{"formula": "As2 Ba1 O8 Pt1", "sg": "C2/m, no. 12", "case": "neutral oxygen vacancy (V_O) (site 3 of 3), 36 atoms/cell", "xc": "HSE06 hybrid DFT", "calculated largest eigenvalue gap in the neighborhood of the Fermi level [eV]": 2.775, "calculated HOMO-LUMO energy gap ΔEHL [eV]": 2.775}
{"formula": "Sc3Mn2IrSnGe2", "sg": "Amm2", "xc": "r2SCAN meta-GGA", "mean density of states in a window of roughly ±0.4 eV centred on EF [states/eV per atom]": 0.484, "spin polarization P close to the Fermi level [%]": -13.05, "maximum site-projected spin moment [Bohr magnetons]": 3.735, "mixing enthalpy with respect to Amm2 Sc₃Mn₂IrGe₃ and Amm2 Sc₃Mn₂IrSn₃ [meV per atom]": 20.31}
{"formula": "Ge2 Si8 Ta1 W4", "sg": "I4/mmm, no. 139", "case": "gallium at the germanium position (Ga_Ge), 25% Ga doping", "xc": "r2SCAN meta-GGA", "cell parameter a [angstrom]": 3.234, "lattice constant c [angstrom]": 39.95, "mean distance between the dopant and its 10 nearest neighbours [angstrom]": 2.718, "change in average atomic volume [%]": 0.021}
{"formula": "strontium iodide", "sg": "R3̄m, no. 166", "case": "two-dimensional crystal, number of layers: 1", "xc": "HSE06+D3", "me* [mₑ]": 0.58}
{"formula": "Ir1 La2 Pd1(110)", "sg": "P4/mmm, no. 123", "case": "film 7.6 angstroms in thickness", "xc": "r2SCAN meta-GGA", "mean density of states in a window of roughly ±0.2 eV centred on EF [states/eV per atom]": 0.539}
{"formula": "Ni4 Pd4 Pt1", "sg": "I4/mmm, no. 139", "xc": "DFT (PBEsol)", "C13 [GPa]": 185.5, "C33 [GPa]": 267.2, "C44 [GPa]": 116.1, "maximum site-projected spin moment [Bohr magnetons]": 0.797, "Poisson's ratio (Voigt–Reuss–Hill average)": 0.335, "longitudinal sound velocity vl (polycrystalline) [km s⁻¹]": 5.154}
{"formula": "Ag1 Ga2 Na1 S4", "sg": "I4̄, no. 82", "case": "neutral gallium vacancy (V_Ga) (site 1 of 2), 32 atoms/cell", "xc": "DFT-LDA", "total spin magnetic moment of the cell [Bohr magnetons]": 2.994, "maximum site-projected spin moment [Bohr magnetons]": 0.265}
{"formula": "Cu1 Mg1 Pt1 Sc1", "sg": "F4̄3m, no. 216", "xc": "r2SCAN meta-GGA", "mean density of states in a window of roughly ±0.4 eV centred on EF [states/eV per atom]": 0.534}